{"formula": "Al(CH3CH(CH2)CH3)2I(ads) on aluminum-terminated γ-TiAl(110)", "xc": "rev-vdW-DF2", "remark": "some starts fell apart, so it may be short-lived", "ΔE_ZPE upon adsorption [eV]": -0.01, "q_ads (Bader) [e]": -0.97, "ΔΦ upon adsorption (1 adsorbate per 1.83 nm²) [eV]": -0.01, "highest unscaled harmonic adsorbate frequency ω_max [cm⁻¹]": 3002}
{"formula": "Ni(CH2CHCH2)Cp adsorbed on Ni/Si-terminated NiSi(010) (axes b < a < c)", "xc": "rev-vdW-DF2", "ΔE_ZPE upon adsorption [eV]": 0, "q_ads (Bader) [e]": -0.67, "ΔΦ upon adsorption (1 adsorbate per 1.16 nm²) [eV]": -0.93, "highest unscaled harmonic adsorbate frequency ω_max [cm⁻¹]": 3149}
{"formula": "C2H6 adsorbed on Si-terminated ZrSi2(021) (axes c < a < b)", "xc": "rev-vdW-DF2", "ΔE_ZPE upon adsorption [eV]": 0.01, "q_ads (Bader) [e]": -0.04, "ΔΦ upon adsorption (1 adsorbate per 0.92 nm²) [eV]": -0.12, "highest unscaled harmonic adsorbate frequency ω_max [cm⁻¹]": 3008}
{"formula": "CuI on Al-terminated θ-CuAl2(001)", "xc": "rev-vdW-DF2", "ΔE_ZPE upon adsorption [eV]": 0.02, "q_ads (Bader) [e]": -1.16, "ΔΦ upon adsorption (1 adsorbate per 1.46 nm²) [eV]": 0.32, "highest unscaled harmonic adsorbate frequency ω_max [cm⁻¹]": 211}
{"formula": "MoO2F on Mo(110)", "xc": "rev-vdW-DF2", "ΔE_ZPE upon adsorption [eV]": 0.01, "q_ads (Bader) [e]": -1.78, "ΔΦ upon adsorption (1 adsorbate per 1.12 nm²) [eV]": 0.53, "highest unscaled harmonic adsorbate frequency ω_max [cm⁻¹]": 605}
{"formula": "I atom adsorbed on the Rh(111) surface", "xc": "rev-vdW-DF2", "ΔE_ZPE upon adsorption [eV]": 0.02, "q_ads (Bader) [e]": -0.01, "ΔΦ upon adsorption (1 adsorbate per 1.01 nm²) [eV]": -0.36, "highest unscaled harmonic adsorbate frequency ω_max [cm⁻¹]": 131}
{"formula": "C2H2 adsorbed on Si-terminated tetragonal WSi2(112)", "xc": "rev-vdW-DF2", "ΔE_ZPE upon adsorption [eV]": 0.1, "q_ads (Bader) [e]": -1.74, "ΔΦ upon adsorption (1 adsorbate per 1.24 nm²) [eV]": -0.22, "highest unscaled harmonic adsorbate frequency ω_max [cm⁻¹]": 3023}
{"formula": "adsorbed NHNH species on the N-terminated (10-11) facet of ε-phase TaN", "xc": "rev-vdW-DF2", "ΔE_ZPE upon adsorption [eV]": 0.09, "q_ads (Bader) [e]": -1.01, "ΔΦ upon adsorption (1 adsorbate per 1.12 nm²) [eV]": -0.49, "highest unscaled harmonic adsorbate frequency ω_max [cm⁻¹]": 3395}